Simulation summary

rev-vdW-DF2 run on CH3NH2 adsorbed on Mo/Si-terminated tetragonal MoSi2(110) finished: zero-point energy change on adsorption = 0.09 eV, net Bader charge on the adsorbate = 0.07 e, work function change on adsorption (one adsorbate per 1.25 nm²) = -0.68 eV, highest harmonic wavenumber of the adsorbate = 3405 cm-1
rev-vdW-DF2 run on HI adsorbed on the Si-terminated TiSi(210) surface (b < c < a) finished: zero-point energy change on adsorption = 0.04 eV, net Bader charge on the adsorbate = -0.04 e, work function change on adsorption (one adsorbate per 0.97 nm²) = -0.41 eV, highest harmonic wavenumber of the adsorbate = 1958 cm-1
rev-vdW-DF2 run on surface-bound RuO₂ on aluminum-terminated RuAl(100) finished: zero-point energy change on adsorption = 0.05 eV, net Bader charge on the adsorbate = -2.49 e, work function change on adsorption (one adsorbate per 1.07 nm²) = 0.96 eV, highest harmonic wavenumber of the adsorbate = 625 cm-1
rev-vdW-DF2 run on CHCOH adsorbed on Ru(0001) finished: zero-point energy change on adsorption = 0.06 eV, net Bader charge on the adsorbate = -0.58 e, work function change on adsorption (one adsorbate per 1.02 nm²) = -0.26 eV, highest harmonic wavenumber of the adsorbate = 3583 cm-1